We ran r2SCAN+SOC on the (110) surface of Mg2Rh3In (space group P4/mmm) (6.6 Å film) and found that its work function is 4.37 eV.

We ran HSE12 on the (11-20) surface plane of Rh<sub>3</sub>Cu (space group P-6m2) (4.0 Å film) and found that its work function is 4.14 eV.

We ran r2SCAN+rVV10 on the (110) surface plane of Sr<sub>4</sub>Mg<sub>3</sub>Ag (space group P4/mmm) (14.3 Å film) and found that its work function is 2.88 eV.

We ran rev-vdW-DF2 on the (100) surface plane of Ti<sub>3</sub>Ta (space group Imm2) (7.0 Å film) and found that its work function is 3.47 eV.

We ran GGA-PBEsol on the (11-20) surface plane of PtAgCu<sub>2</sub> (space group R-3m) (4.1 Å film) and found that its work function is 4.75 eV.

We ran HSE on the (001) surface of Ti2TaSi6 (space group C222) (13.1 Å film) and found that its work function is 3.85 eV.

When the (100) surface plane of MoAlSb (space group I4mm) (8.6 Å film) is calculated with LDA, the work function is 4.57 eV.

We ran GGA-PBEsol on the (001) surface plane of Pt<sub>2</sub>Ag (space group P2<sub>1</sub>/m) (8.3 Å film) and found that its work function is 4.78 eV.

We ran HISS on the (001) surface plane of ZrPdSb (space group Pnma) (4.0 Å film) (remark: doubtful) and found that its work function is 3.90 eV.

We ran r²SCAN on the (101) surface plane of Sc<sub>5</sub>In<sub>4</sub>Ga (space group P4/mmm) (9.4 Å film) and found that its work function is 3.57 eV.

We ran HSE on the (010) surface plane of Sc<sub>3</sub>TaNb<sub>2</sub>C<sub>6</sub> (space group C2/m) (9.5 Å film) and found that its work function is 3.55 eV.

When the (100) surface plane of Sc<sub>4</sub>Ge<sub>2</sub>O (space group I4/mmm) (4.1 Å film) is calculated with GGA-PBEsol, the work function is 2.89 eV.

When the (11-20) surface plane of Hf<sub>2</sub>InC (space group R3m) (9.8 Å film) is calculated with GGA-PBEsol, the work function is 3.40 eV.

When the (110) surface plane of NiZnAl<sub>4</sub> (space group I4<sub>1</sub>/amd) (10.2 Å film) is calculated with HSE, the work function is 4.47 eV.

We ran SG4 on a (100) thin film of La<sub>5</sub>Ir<sub>2</sub>Zn<sub>5</sub> (about 12 Å thick (on the ordered crystal's own axes), with Sc for the outermost La) and found that its work function is 3.00 eV.

We ran r2SCAN+SOC on the (001) surface of HfTaGe (space group P4/nmm) (22.2 Å film) and found that its work function is 2.93 eV.

We ran GGA-PBEsol on the (100) surface plane of MnGa<sub>3</sub> (space group P4<sub>2</sub>/mnm) (6.2 Å film) (remark: doubtful) and found that its work function is 4.12 eV.

We ran r2SCAN+rVV10 on the (0001) surface plane of PtNi<sub>2</sub>Cu<sub>3</sub> (space group R-3m) (18.8 Å film) and found that its work function is 5.10 eV.

When the (100) surface of CaRhCoP2 (space group I-4m2) (3.9 Å film) is calculated with HSE (remark: doubtful), the work function is 3.88 eV.

When the (11-20) surface of Ag2Cu7 (space group P-31m) (9.1 Å film) is calculated with GGA-PBEsol, the work function is 4.61 eV.

We ran GGA-PBEsol on the (110) surface of Ag3Cu2 (space group P4mm) (6.1 Å film) and found that its work function is 4.60 eV.

We ran LDA on the (010) surface plane of LiP (space group P2<sub>1</sub>/c) (12.3 Å film) and found that its work function is 4.45 eV.

We ran rMS-RPBEl on the (11-20) surface plane of CaPdCuGa (space group R3m) (17.1 Å film) and found that its work function is 3.68 eV.

We ran HSEsol on a (100) thin film of CaCuP<sub>2</sub> (about 10 Å thick (on the ordered crystal's own axes), with Sr for the outermost Ca) and found that its work function is 3.69 eV.

When the (001) surface of HfTiGe (space group I4/mmm) (7.4 Å film) is calculated with HSE, the work function is 3.24 eV.

When the (100) surface plane of YPd<sub>3</sub>Au<sub>4</sub> (space group Immm) (5.9 Å film) is calculated with HSE, the work function is 4.57 eV.

When the (100) surface plane of Sc<sub>2</sub>Pd<sub>2</sub>Ga (space group Immm) (4.3 Å film) is calculated with HSE, the work function is 4.06 eV.

We ran r2SCAN+rVV10+SOC on the (001) surface plane of YGeBi (space group Cmcm) (8.3 Å film) and found that its work function is 3.75 eV.

We ran HSE on the (100) surface plane of TaPt<sub>2</sub>Ni (space group Pmmn) (8.8 Å film) and found that its work function is 4.97 eV.

We ran LDA on the (11-20) surface plane of Rb<sub>5</sub>AgAs<sub>2</sub> (space group R-3m) (8.9 Å film) and found that its work function is 2.76 eV.

When the (11-20) surface plane of Co<sub>2</sub>Ni<sub>2</sub>InSb (space group P-6m2) (6.4 Å film) is calculated with r²SCAN (remark: not the ground state), the work function is 4.62 eV.

We ran vdW-DF2 on the (10-10) surface plane of Sc<sub>3</sub>NiAl<sub>3</sub>Si<sub>2</sub> (space group P-62m) (17.0 Å film) and found that its work function is 3.71 eV.